Computed values

compound, symmetry, system, theory, result
tungsten tetrachloride oxide (WOCl₄), I4, -0.5% biaxial strain in the (001) plane, LDA, "E_strained − E_unstrained 0.147 meV/atom; average in-plane normal stress (+ tensile, − compressive) -0.193 GPa"
MgZr₂N, R3̄m, -, r²SCAN, "bulk resistivity × MFP, basal plane 14.46 10⁻¹⁶ Ω m²; (ρλ)_c 18.15 10⁻¹⁶ Ω m²"
In₂TaNbO₈, P2, +0.75% biaxial strain in the (010) plane, PBEsol, static dielectric constant ε0 20.0
PtPdAgGa, P4mm, on the lattice of PtPdAgAl, PBEsol+DMFT, computed band gap 0.00 eV
stannic sulfide (SnS₂), R3̄m, "+1.6% biaxial strain in the (0001) plane, other dimensions held", r2SCAN+D3(BJ), ⟨dNN⟩ 2.586 Å; shortest center-to-vertex distance in the Sn coordination polyhedron 2.586 Å; longest Sn–neighbour distance in the first coordination sphere 2.587 Å
Hf3CN2, P-3m1, -, PET-OMAD-S (machine-learned potential), polycrystalline shear modulus in the Voigt-Reuss-Hill approximation 165.0 GPa; Hill-averaged Young's modulus 406.2 GPa; elastic stiffness coefficient c11 462.5 GPa; elastic stiffness coefficient c12 134.0 GPa; elastic stiffness coefficient c13 161.8 GPa; elastic stiffness coefficient c33 425.9 GPa
VNb₅N₆, P6̄2m, -, HSEsol, DOS near EF (about ±0.4 eV) 0.158 states/eV per atom
MgNi₄Sb, F4̄3m, -, HSE06, DOS near EF (about ±0.2 eV) 0.488 states/eV per atom
Sr3S2Se, P-3m1, -, PBEsol, static dielectric constant ε0 11.5
CaMgAsCl, R3̄m, at 3 GPa, DD-r2SCANH, computed band gap 3.37 eV
MgHfIrGa, F4̄3m, -, PBEsol, V/N 15.9 Å³ per atom
Mo₆AlGe, Pm3̄, -, r²SCAN, crystal density 9.273 g cm⁻³; ⟨dNN⟩ 2.545 Å; lattice parameter along the a axis 4.945 Å; average bond length from Ge to its 12 closest atoms 2.764 Å; average bond length from Al to its 12 closest atoms 2.765 Å